1. amorphous phase of InGaZnO<sub>4</sub> (3 K/ps quench), O atom (bonded to 1 In and 2 Ga; 3.97 Å from the defect) at an O vacancy (charge +2; the missing O was bonded to 1 Ga and 2 Zn; nearest metals Zn at 2.1 Å, Ga at 2.1 Å, Zn at 2.9 Å, In at 2.9 Å and Ga at 3.1 Å): r2SCAN (remark: such values missed their lab check; a learned potential made the glass; includes a lasting rearrangement of the glass) C_Q(¹⁷O) 5.57 MHz, asymmetry parameter η of the electric field gradient tensor 0.28
2. one Ne atom on free-standing monolayer 1H-MoS2 with two S vacancies, one in each face and as close as they can be, in its physisorption well: r²SCAN+rVV10 perpendicular distance to the sheet mid-plane 3.66 Å, in-plane radial distance r from the defect center 0.04 Å, Bader charge on Ne -0.02 e, nearest-neighbour Ne(guest)–Mo(sheet) separation 4.00 Å, nearest-neighbour Ne(guest)–S(sheet) separation 3.67 Å, maximum atomic displacement in the sheet 0.00 Å
3. H_i defect in amorphous In-W oxide, cation ratio In:W = 14:1, mean over sites, Fermi level at the conduction band minimum, against ½H2: HSE06 (relaxed in HSE06) (remark: a learned potential made the glass; not checked against measurements; single trapped electrons weren't searched, and may be lower in hybrids) formation energy in charge state +1 -0.98 eV, E<sub>form</sub> at charge -1 (only hydride sites included at charge -1) 1.28 eV
4. reaction N2H4* → 2 NH2* on Ru(0001) precovered with 2.9 tmm per nm², 1.02 nm² cell, tmm: trimethylenemethane: RPBE//rev-vdW-DF2 (remark: any barrier to entering the layer is left out) transition-state energy relative to the gas-phase reactant 1.20 eV
5. subsurface interstitial O under the Si-terminated TaSi2(10-12) surface, the most weakly bound atom of an adsorbed layer of 9.8 O atoms/nm² (10 per cell), with the others left on the surface, most stable site 2.15 to 4.3 Å deep: rev-vdW-DF2 (remark: this method missed its lab check on pure metals; reference state: metastable, as a structure with one of the layer's atoms under the surface lies lower) energy relative to adsorbed O 2.88 eV
6. β-gallium oxide [C2/m], interstitial C (C<sub>i</sub>), charge +1, spin 1/2, about C1 symmetry, nucleus: Ga with 3 O at 1.82 to 1.86 Å and 1 C at 1.89 Å, 1.89 Å from the atom with the most spin: r²SCAN on HSE06 geometries (remark: this charge is never the stable one; the sign means little, as η is near 1) nuclear quadrupole coupling constant (NQCC) of gallium-69 -33.1 MHz
7. hydroxylated α-Al<sub>2</sub>O<sub>3</sub>(0001) (15.3 bridging OH/nm²), band of the Hf-O stretch of O bonded to two Al and Hf (mixed with the Al-O stretch of O bonded to two Al and Hf; one mode per cell) at the reacting site after the step O-H* + HfCl4 → O-HfCl3* + HCl, 1.4 nm² cell: PBEsol (remark: the product may have lower forms) average length of the stretching bonds 1.979 Å
8. hydroxylated HfO<sub>2</sub>(-111) (monoclinic) with 2.3 terminal OH, 2.3 bridging OH and 2.3 H<sub>2</sub>O per square nanometre, reaction O-H* + InMe3 → O-InMe2* + CH4 (first ligand exchange), 1.31 nm² cell: RPBE//r²SCAN+rVV10 (remark: not checked against measurements) reaction energy from separated reactants to separated products -1.35 eV, ΔE<sub>rxn</sub> from the separated reactants to the adsorbed products, prior to desorption -1.22 eV, energy needed to release the adsorbed product into the gas phase -0.12 eV
9. Co(CO)<sub>3</sub>(NO)* dissociation to Co(CO)<sub>3</sub>* and NO* on Co–Si-terminated CoSi(100) with an adlayer of 20.5 Co atoms nm⁻², 1.17 nm² cell: r²SCAN+rVV10//rev-vdW-DF2 (remark: the same calculation in rev-vdW-DF2 missed its lab check on clean surfaces' barriers; the energy of spin polarization is rev-vdW-DF2's; the slab's lower magnetic state isn't used) transition-state energy relative to the gas-phase reactant -4.57 eV
10. dissociation of adsorbed CH<sub>2</sub>C(CH)N into adsorbed CHC(CH)N and H on the Co/Si-terminated CoSi<sub>2</sub>(110) surface: optB88-vdW//rev-vdW-DF2 (remark: not checked against measurements) energy change of the surface reaction, each species adsorbed on its own 0.33 eV
11. bixbyite In2O3 [Ia-3], Ga on In's site next to a vacancy of In, on the In site with 6 O neighbours at a mean 2.19 Å and the In site with 6 O neighbours at a mean 2.19 Å, net spin 1 μB at charge 0 and 0 μB at charge -1: r2SCAN (remark: a lower electronic state was found; the host also self-traps holes; such energies were too low in their lab check) vertical emission energy for radiative hole capture at charge state -1 0.43 eV
12. interstitial H in amorphous In-Ga-Sn-Zn oxide (In:Ga:Sn:Zn = 2:1:1:2), 145-atom sample no. 1, Fermi level at the conduction band minimum, against ½H2: r2SCAN (remark: a learned potential made the glass; not checked against measurements) formation energy at the most stable site in charge state +1 -1.22 eV, energy of formation at the most favourable site (charge -1, only the hydride included at -1) 1.38 eV
13. PtAl [P2<sub>1</sub>3], freestanding (100) thin film (t = 0.73 nm), 6 atomic layers, both faces Al/Pt-terminated and cut 0.92 Å above the next Al/Pt layer, with 4.2 H atoms/nm² adsorbed in an ordered layer on the top face: r2SCAN separation of atomic planes 1 and 2 from the top after relaxation 0.778 Å, separation of atomic planes 2 and 3 from the top after relaxation 1.619 Å, separation of atomic planes 3 and 4 from the top after relaxation 0.831 Å
14. amorphous HfO2 between W(110) electrodes with 6.2 more O per nm², O atom (bonded to 3 W at 2.06 to 2.35 Å and 1 Hf at 2.06 Å; 2.6 Å from the defect's centre; 1.4 Å outside the electrode's outer plane) at interstitial O (1.3 Å outside the electrode's outer plane) in a stack: r2SCAN (remark: one small model of the interface; the stack has a lower, rebuilt form; includes a wider rearrangement of the stack) Bader atomic charge Q<sub>B</sub>(O) in the electronic ground state -1.26 e
15. wurtzite aluminum nitride [P6<sub>3</sub>mc], Si-Sc pair (SiAl–ScAl), charge 0, spin 1/2, about C1 symmetry, nucleus: Si with 4 N at 1.71 to 1.79 Å, part of the defect, 3.18 Å from the atom with the most spin: HSE06 site spin magnetisation (Voronoi-cell integration) 0.015 electrons, atomic s spin population ρ<sub>s</sub> (PAW sphere) 0.004 electrons, PAW-sphere p spin population of the atom 0.004 electrons, d-orbital spin population in the atom's PAW sphere 0.002 electrons
16. interfacial O-vacancy–NH complex at the monoclinic HfO<sub>2</sub>(001)/amorphous SiO<sub>2</sub> interface, 0.2 Å into the monoclinic HfO2 from interface 1: HISS (remark: one site in one model; a metastable level in HSE06; the same calculation in HSE06 missed its lab check) (+1/0) charge transition level above the VBM of monoclinic HfO<sub>2</sub> 1.35 eV
17. polar Pca2_1 HfO<sub>2</sub>(001) slab between the (110) faces of two molybdenum electrodes shorted together, 8 cation planes thick, bcc Mo strained to fit the film, abrupt single-domain model, polarization counted from cubic fluorite, with 1 O added for each outermost cation at its top interface, at the bottom electrode: PBEsol on r²SCAN+rVV10 geometries (remark: the same calculation in r2SCAN+rVV10 missed its lab check; includes any change in the interface's bonding) electron barrier with polarization pointing away from the electrode minus that with it pointing toward the electrode -0.43 eV
18. SnS-type Si<sub>2</sub>SeTe monolayer, SiSe side up and SiTe side down, relaxed from a polar start: r2SCAN (remark: not checked against measurements; the polarization's branch is taken from another method; another form is lower than the polar one) in-plane 2D polarization 562 pC/m, cation effective charge over the full polar displacement 4.8 e
19. diamond(111), with one H on each top C atom, after adsorbing 4.6 H per nm², reaction 1/2 H2(g) → H(surface), 0.88 nm² cell: RPBE//r²SCAN+rVV10 (remark: r2SCAN+rVV10 missed its lab check on metals; a rebuilt layer, which a real surface needn't reach) average reaction energy from zero to this coverage 0.92 eV, avg. reaction energy, initial coverage 2.3 nm⁻², final coverage as stated 0.68 eV
20. gaseous InMe(NiPr2), name: (diisopropylamido)(methyl)indium: binary-encounter-Bethe (BEB) theory on G0W0 levels//ωB97X-D3(BJ) (remark: not checked against measurements) total electron ionization cross section at 8 eV 0.267 Å², total electron ionization cross section at 10 eV 1.08 Å², total electron ionization cross section at 12 eV 2.08 Å², total electron ionization cross section at 15 eV 5.08 Å², total electron ionization cross section at 20 eV 11.4 Å², total electron ionization cross section at 30 eV 20.4 Å²
21. SiC [F-43m], Sc on Si's site at the Si core of the 90° Shockley partial, Burgers vector 1/6⟨112⟩, line along ⟨110⟩, glide plane (111), core structure: glide set, with the double-period reconstruction, one defect per 12.3 Å of line: r2SCAN (remark: this method missed its lab check in Si) binding energy to the dislocation (positive = attractive) at a Fermi level 0.52 eV above the VBM 3.02 eV, binding energy to the dislocation (positive = attractive) at a Fermi level 1.72 eV above the VBM 1.46 eV
22. aqueous Al-N scission with H<sub>3</sub>PO<sub>4</sub> as the etching species (AlF<sub>2</sub>(H<sub>2</sub>O)-NHAl(OH)<sub>2</sub>(H<sub>2</sub>O) cluster for AlN), 3 further explicit waters, etchant at 1 mol/L, a path on which the metal first binds the new group: B3LYP-D4/C-PCM (remark: this method missed its lab check; rough, as its top isn't a saddle; the metal has fewer neighbors than in many solids, so may react far more easily than its film; the metal may hold too few waters; ωB97M-V's barriers on metals are below measured ones; forms with a further bridge, which can be much lower, were left out) free energy rise between the two structures that determine the ωB97M-V barrier (25 °C) 50.0 kJ/mol
23. α-cristobalite SiO2(101) with 4.9 single silanols per nm², band of the Si-O stretch of OH bonded to Si and Sn (one mode per cell) at the reacting site before the step Sn-O-H* + HfCl4 → Sn-O-HfCl3* + HCl (earlier: SnCl4 binds at O-H and loses Cl as HCl, then H2O replaces the grafted group's Cl with OH, releasing HCl (three times)), 1.6 nm² cell: PBEsol (remark: not checked against measurements; rough, from few k-points) infrared band strength per cell, summed over the two in-plane axes 72 km/mol
24. zinc blende aluminum arsenide, H-vacancy pair (H<sub>i</sub>–V<sub>Al</sub>), charge 0, C3v symmetry, local vibrational mode: the highest of 2, mainly a stretch of As-H: PBEsol at r²SCAN's lattice (remark: the ground state's spin is unsure) ω<sub>harm</sub> (64-site cell, 1 k-point) 2029 cm^-1
25. substitutional Sc at a top-layer Ni site of the Ni-terminated δ-Ni<sub>2</sub>Si(100) surface, axes b < a < c: r²SCAN+rVV10 on rescaled rev-vdW-DF2 geometries (remark: the same calculation in rev-vdW-DF2 missed its lab check on pure metals; the clean slab may be magnetic) Sc-on-Ni substitutional formation energy E<sub>form</sub> with chemical potentials from the elemental solids (Ni ferromagnetic) -1.05 eV
26. amorphous oxide with a metal composition of In:Ga:Zn = 2:1:2, O atom (bonded to 2 In, 1 Ga and 1 Zn; 2.34 Å from the defect) at interstitial H (charge +1; as a hydroxyl; nearest metals Zn at 2.3 Å, Ga at 2.5 Å, Zn at 2.5 Å, In at 2.7 Å and Ga at 2.9 Å): HSE06 on r²SCAN geometries (remark: such values missed their lab check; a learned potential made the glass) C_Q(¹⁷O) 2.38 MHz
27. gaseous SiFBr2, name: dibromofluorosilyl radical: binary-encounter-Bethe (BEB) theory on Hartree-Fock orbitals with an ωB97M-V threshold (remark: this method missed its lab check) maximum total electron-impact ionization cross section 10.9 Å²
28. Ge dangling bond backed by Ge_2O, with added NH<sub>2</sub>, in the interface region of GeO<sub>2</sub> on a Ge(001) substrate, 0.8 Å into the Ge from interface 1: r2SCAN (remark: one site in one model; the site was built around H, so may be tight; a lower structure may be missing; the passivant also bonds to other atoms; its depth differs with its charge; not checked against measurements) reaction energy for passivation exchanging atoms with gas-phase N<sub>2</sub> and H<sub>2</sub>, Fermi level at mid-gap of Ge, exothermic negative -1.81 eV, passivation energy with NH<sub>3</sub>, releasing 1/2 H<sub>2</sub> (negative if exothermic, Fermi level at Ge midgap) -0.82 eV
29. a-InGaO (In:Ga = 2:1), O atom (neighbours Ga at 2.08 Å (which has 5 O), In at 2.17 Å (4 O), In at 2.25 Å (5 O), In at 2.32 Å (6 O); 3.05 Å from the defect) at an O vacancy (charge +2; the missing O was bonded to 3 In; nearest metals In at 2.3 Å, In at 2.6 Å, Ga at 2.9 Å, In at 3.3 Å and Ga at 3.4 Å): r2SCAN (remark: not checked against measurements; a learned potential made the glass; without the cell's charged background, about 0.2 eV higher per unit of positive charge; with the core hole its sign may differ) initial-state contribution to the O 1s binding energy shift from the average over O atoms in the defect-free film 0.28 eV, initial-state O 1s core-level shift (CLS) from the same atom's binding energy in the pristine structure 0.40 eV
30. a single Fe adatom on bare GaAs(110), unreacted with the surface: rev-vdW-DF2 (remark: the same calculation in r2SCAN+rVV10 missed its lab check) single-atom adsorption strength relative to the gas-phase atom (higher = more strongly bound) 2.90 eV
31. trinickel aluminide (Ni<sub>3</sub>Al) [Pm-3m], one P atom captured by the Ni monovacancy, P next to 8 Ni and 4 Al, including the vacancy's formation, P taken from PH3 with release of H2, removed Ni referred to the pure element: r2SCAN (remark: not checked against measurements; run without spin, though r2SCAN would give the crystal moments) E<sub>sol</sub> (no ZPE) -1.07 eV, heat of solution with zero-point correction -1.27 eV
32. gas-phase silylation reaction WO<sub>2</sub>Cl<sub>2</sub> + Si<sub>2</sub>Cl<sub>6</sub> → WO<sub>2</sub>(SiCl<sub>3</sub>)Cl + SiCl<sub>4</sub>: ωB97M-V//ωB97X-D3(BJ) (remark: not checked against measurements) H(products) − H(reactants) at 298 K 25.5 kJ/mol, Gibbs free energy of reaction at 100 °C and 1 bar 24.0 kJ/mol, Gibbs free energy of reaction at 200 °C and 1 bar 23.7 kJ/mol, Gibbs free energy of reaction at 300 °C and 1 bar 23.5 kJ/mol, Gibbs free energy of reaction at 400 °C and 1 bar 23.2 kJ/mol